| Formula | Case | Method | Remark | Result |
|---|---|---|---|---|
| Hf0.5Zr0.5O2/SiO2 on Si(001) | Si atom (bonded to 3 O at 1.66 to 1.69 Å and 1 Zr at 3.09 Å; 1.4 Å from the defect's centre; 0.2 Å into the amorphous SiO2 from the SiO2/Hf0.5Zr0.5O2 interface nearest the channel's lower face) at an O vacancy (charge 0; 0.9 Å into the amorphous Hf0.5Zr0.5O2 from the SiO2/Hf0.5Zr0.5O2 interface nearest the channel's lower face) in a stack | r2SCAN ΔSCF on HSE06 geometries | atoms' shifts narrowly missed their lab check; one small model of the interface; a final state kept from drawing electrons into an empty level; the frozen core made Si's shifts 12% too large in test molecules; includes this model's interface dipole | core-level Si 2p binding-energy shift (relative to the mean line inside the Si without the defect) 2.28 eV |
| a-SiO2/1L-MoS2 heterostructure | Si atom (bonded to 3 O at 1.61 to 1.63 Å and 1 Si at 2.42 Å; 1.4 Å from the defect's centre; 3.5 Å into the amorphous SiO2 from the interface) at an O vacancy (charge 0; 2.7 Å into the amorphous SiO2 from the interface) in a stack | HSE06 ΔSCF on HSE06+D3(BJ) geometries | atoms' shifts narrowly missed their lab check; one small model of the interface; the frozen core made Si's shifts 12% too large in test molecules | core-level Si 2p binding-energy shift (relative to the mean line inside the amorphous SiO2 without the defect) -0.61 eV |